Calculated properties

With r²SCAN-D4/SMD//B3LYP-D4 with no outer waters, we obtain for the aqueous conversion of [Bi(C2H3O2)(H2O)6]²⁺ (dodecahedral, singlet, ligand bound by 2 carboxyl O) to [Bi(C2H3O2)(H2O)7]²⁺ (square antiprismatic, singlet, ligand bound by 1 carboxyl O) (balanced by liquid water; ligand, in any protonation state: acetate) (remark: not checked against measurements) a ΔG°(25 °C) of 14.7 kJ mol⁻¹. With PBE0-D3(BJ)/SMD//B3LYP-D4 with no outer waters, we obtain for the aqueous conversion of [Cr(OH)(H2O)4]⁺ (square pyramidal, quintet) to [Cr(OH)(H2O)5]⁺ (octahedral, quintet) (balanced by liquid water) (remark: not checked against measurements) a ΔG°(25 °C) of 10.0 kJ mol⁻¹. Calculations on the conversion of singlet octahedral [SnF2(OH)3(H2O)]⁻ to singlet trigonal bipyramidal [SnF2(OH)3]⁻ in aqueous solution (atom balance closed with H2O(liq)) with ωB97M-V/SMD//B3LYP-D4 with no outer waters (remark: not checked against measurements) yield a ΔG°(25 °C) of 1.9 kJ mol⁻¹. Calculations on the aqueous conversion of [TiO(C3H2O4)(OH)2]²⁻ (distorted square pyramidal, singlet, ligand bound by 2 carboxyl O) to [Ti(C3H2O4)(OH)4]²⁻ (trigonal bipyramidal, singlet, ligand bound by 1 carboxyl O) (balanced by liquid water; ligand, in any protonation state: malonate) with LC-ωPBE-D3(BJ)/SMD//B3LYP-D4 with no outer waters (remark: not checked against measurements) yield a ΔG°(25 °C) of 29.6 kJ mol⁻¹.